crystal & system & method & remark & result \\
\hline
Ti(NH$_3$)I$_4$* dissociation to Ti(NH$_2$)I$_4$* + H* on the TiN(100) surface exposing both N and Ti & - & optB88-vdW//rev-vdW-DF2 & this method puts whole depositions too far uphill & reaction energy (each species adsorbed separately) 0.69 eV \\
reaction Al(C2H5)(EtCp)* → Al(C2H5)* + (EtCp)* on Al/Ir-terminated IrAl(110) & - & RPBE//rev-vdW-DF2 & this method puts whole depositions too far uphill & reaction energy (each species adsorbed separately) -0.26 eV \\
Al$_2$O$_3$ with an amorphous structure & reaction Al-O + NH3 → Al-NH2 + H-O of one molecule with one Al-O bond, site-averaged over 3 representative bonds & PBE0-D3(BJ) on r²SCAN+rVV10 geometries & the same calculation in r2SCAN+rVV10 missed its lab check on reaction energies; a learned potential made the glass; the search is unsure in glasses with a metal; at some sites the attacked bond doesn't fully break & reaction energy (from the free gas and the empty glass, negative if favourable) 1.81 eV \\
H-passivated Ge(100)-2×1 with each dimer atom bonded to one H & reaction Ge-H* + SiH3Me → Ge-SiH2Me* + H2 (SiH3Me = methylsilane), cell footprint 1.28 nm² & r²SCAN+rVV10 & not checked against measurements; other bonds change too & reaction energy (from the separated reactants to the adsorbed products) -0.39 eV; reaction energy (from the separated reactants to the separated products) -0.34 eV; desorption energy of the gaseous product 0.05 eV \\
CHNH$_2$* dissociation to NH$_2$* and CH* on the silicon-terminated (021) surface of C49-phase TiSi$_2$ (a < c < b setting) & - & optB88-vdW//rev-vdW-DF2 & not checked against measurements & reaction energy (each species adsorbed separately) -1.62 eV \\
reaction Al(hfac)(CH3)2* → Al(hfac)(CH3)* + CH3* on Cu(111) & hfac: hexafluoroacetylacetonate & r²SCAN+rVV10//rev-vdW-DF2 & this method puts whole depositions too far uphill & reaction energy (each species adsorbed separately) -0.43 eV \\
otherwise H-covered Si(001) with a (2×1) reconstruction & reaction SiH2CH3* → SiH* + CH4(g) (elimination from an adsorbed fragment; the group's CH3 leaves with one of its own H atoms) at the two atoms of one dimer (Si-SiH2CH3 and Si-H), cell cross-section 2.36 nm² parallel to the surface & r²SCAN+rVV10 & not checked against measurements & reaction energy (to the separated products) 1.81 eV; reaction energy (to the adsorbed products, before desorption) 1.70 eV; desorption energy of the gaseous product 0.12 eV \\
dissociation of adsorbed cyclo[C(CF$_3$)CHC(CF$_3$)OSiHO] into cyclo[C(CF$_3$)CHC(CF$_3$)OSiO]* and H* on Ir(211) & - & rev-vdW-DF2 & not checked against measurements & reaction energy (each species adsorbed separately) -0.71 eV \\
reaction Ru(EtCp)2* → Ru(EtCp)* + (EtCp)* on Ru(10-15) & - & r²SCAN+rVV10//rev-vdW-DF2 & this method puts whole depositions too far uphill & reaction energy (each species adsorbed separately) -2.47 eV \\
the reaction CCHCHC* → CHCHC* + C* on Rh(111) & - & r²SCAN+rVV10//rev-vdW-DF2 & not checked against measurements; the slab's lower magnetic state isn't used & reaction energy (each species adsorbed separately) 0.39 eV \\
amorphous SiO$_2$ surface with an OH density of 4.1 nm⁻² & reaction O-H* + Ti(NMe2)4 → O-Ti(NMe2)3* + HNMe2 (Ti(NMe2)4 = tetrakis(dimethylamido)titanium) at a full inhibitor layer of bis(dimethylamino)dimethylsilane (bound by SiMe2(NMe2)2 + H* → SiC4H12N* + C2H7N; 2.1 per nm²), cell footprint 1.45 nm² & rev-vdW-DF2//r²SCAN+rVV10 & not checked against measurements; one patch of a glass that a learned potential made; the slab has a lower form & reaction energy (from the separated reactants to the adsorbed products) -0.28 eV; reaction energy (from the separated reactants to the separated products) -0.42 eV \\
CH$_3$C(CH)O(ads) → CH$_2$C(CH)O(ads) + H(ads) on Si-terminated NiSi$_2$(111) & - & r²SCAN+rVV10//rev-vdW-DF2 & not checked against measurements & reaction energy (each species adsorbed separately) 0.43 eV \\
AlH$_2$(CH$_3$CH(CH$_3$)O)* decomposition to AlH$_2$* and CH$_3$CH(CH$_3$)O* on the aluminum-terminated (110) surface of Al$_3$Ti & - & r²SCAN+rVV10//rev-vdW-DF2 & this method puts whole depositions too far uphill & reaction energy (each species adsorbed separately) 0.43 eV \\
the reaction SiH3OC(CH3)(CHC(CH3)(O))* → SiH2OC(CH3)(CHC(CH3)(O))* + H* on Mo(321) & - & rev-vdW-DF2 & not checked against measurements; a lower, chelated state may have been missed & reaction energy (each species adsorbed separately) -1.37 eV \\
CH$_3$CH$_2$CO* → CH$_3$CHCO* + H* on Co(0001) & - & RPBE//rev-vdW-DF2 & not checked against measurements & reaction energy (each species adsorbed separately) 0.30 eV \\
bare β-Si3N4(0001) & reaction SiH3(NiPr2) → SiH3* + NiPr2* (dissociative adsorption), calculated in a cell of 1.50 square nanometers & HSE06-D3(BJ)//r²SCAN+rVV10 & not checked against measurements & reaction energy (from the separated reactants to the product, at the best site found) -3.83 eV \\
CH$_3$CH(CH$_2$)OH* → CH$_3$C(CH$_2$)OH* + H* on Ni(111) & - & rev-vdW-DF2 & not checked against measurements & reaction energy (each species adsorbed separately) -0.41 eV \\
P-doped amorphous SiO2 (PSG) with eight Si atoms for every P atom (simulation cell Si$_{32}$P$_4$O$_{74}$) & reaction Si-O + H2O → Si-OH + H-O of one molecule with one Si-O bond, single 1.63 Å bond picked for low TS energy, attacked Si 4-fold coordinated by O, leaving O 2-fold coordinated by Si, bond angle at that O 126° & r²SCAN+rVV10 & this method missed its lab check on reaction energies; the glass is a bond-switching model & reaction energy (from the free gas and the empty glass, negative if favourable) -0.53 eV \\
reaction Si2H6* → 2 SiH3* on Si-terminated CoSi2(111) precovered with 3.6 CO per nm² & 1.12 nm² of surface per periodic cell & rev-vdW-DF2 & not checked against measurements & reaction energy (each species adsorbed separately) -0.87 eV \\
cyclo[C(CH$_3$)(SiH$_3$)CHCHCHCH]* → MeCp* + SiH$_3$* on Si-terminated PtSi(011) (b < a < c) & - & rev-vdW-DF2 & not checked against measurements & reaction energy (each species adsorbed separately) -0.60 eV \\
amorphous HfO$_2$ surface with an OH density of 6.7 nm⁻² & reaction [C4H4N]* + HfCp(NMe2)3 → NMe2* + [C4H4N]Hf(C5H5)(NMe2)2 (HfCp(NMe2)3 = (cyclopentadienyl)tris(dimethylamido)hafnium) at a full inhibitor layer of pyrrole (bound by pyrrole + OH* → C4H4N* + H2O; 3.3 per nm²), cell footprint 1.19 nm² & ωB97M-V//r²SCAN+rVV10 & not checked against measurements; one patch of a glass that a learned potential made & reaction energy (from the separated reactants to the adsorbed products) -1.23 eV; reaction energy (from the separated reactants to the separated products) 0.11 eV \\
the reaction AlClI2* → AlI2* + Cl* on Al/Sc-terminated Al3Sc(111) & - & rev-vdW-DF2 & this method puts whole depositions too far uphill & reaction energy (each species adsorbed separately) 0.00 eV \\
reaction WO(Cp)* → WO* + (Cp)* on W(110) & - & r²SCAN+rVV10//rev-vdW-DF2 & this method puts whole depositions too far uphill & reaction energy (each species adsorbed separately) 0.35 eV \\
the reaction CH2N* → HCN* + H* on Al-terminated Al3Ta(110) & - & RPBE//rev-vdW-DF2 & not checked against measurements & reaction energy (each species adsorbed separately) 0.98 eV \\
biaxially strained (−3.0%) clean Si(001)-(2×1) & reaction Ge (adatom) + Si (top layer) → Ge (top layer) + Si (adatom) (an adatom's exchange into the top layer), cell cross-section 2.22 nm² parallel to the surface & HSE06-D3(BJ)//r²SCAN+rVV10 & not checked against measurements & reaction energy 0.30 eV; reaction energy (to the product, at the best site found) 0.08 eV \\
dissociation of adsorbed MoF$_3$ into MoF$_2$* and F* on Si-terminated t-MoSi$_2$(112) (tetragonal) & - & RPBE//rev-vdW-DF2 & this method puts whole depositions too far uphill; the surface itself rearranges & reaction energy (each species adsorbed separately) -0.39 eV \\
clean (10$\bar{1}$0) face of InN & reaction Mg (adatom) + In (top layer) → Mg (top layer) + In (adatom) (an adatom's exchange into the top layer), cell cross-section 1.61 nm² parallel to the surface & RPBE//r²SCAN+rVV10 & not checked against measurements & reaction energy -1.04 eV; reaction energy (to the product, at the best site found) -1.32 eV \\
hydroxylated bixbyite Y2O3(111), with 3.1 bridging OH per nm² & reaction O-H* + HfCl4 → O-HfCl3* + HCl (first ligand exchange), 1.94 nm² cell & ωB97M-V//r²SCAN+rVV10 & not checked against measurements; other bonds change too & reaction energy (from the separated reactants to the separated products) -1.78 eV; reaction energy (from the separated reactants to the adsorbed products, before desorption) -2.20 eV; desorption energy of the gaseous product 0.42 eV \\
clean (111)B surface of InAs with 2×2 reconstruction & reaction H2S(g) → SH* + H* (dissociative adsorption) at two atoms of one trimer (bare As and bare As), cell cross-section 1.92 nm² parallel to the surface & rev-vdW-DF2//r²SCAN+rVV10 & not checked against measurements; other bonds change too & reaction energy (from the separated reactants to the product) 1.06 eV \\
the reaction Al(CH3)2Cl* + CuCl* → Al(CH3)2Cl2* + Cu* on Al-terminated θ-CuAl2(001) & - & optB88-vdW//rev-vdW-DF2 & this method puts whole depositions too far uphill; the surface itself rearranges & reaction energy (each species adsorbed separately) -0.05 eV \\
reaction ScI3* + H* → ScI2* + HI* on Sc/Si-terminated ScSi(010) (axes c < a < b) & - & optB88-vdW//rev-vdW-DF2 & this method puts whole depositions too far uphill & reaction energy (each species adsorbed separately) 2.94 eV \\
scission of CH$_4$* into CH$_3$* and H* on the (100) face of the δ phase of Ni$_2$Si terminated by Ni (axes b < a < c) & - & rev-vdW-DF2 & not checked against measurements & reaction energy (each species adsorbed separately) 0.26 eV \\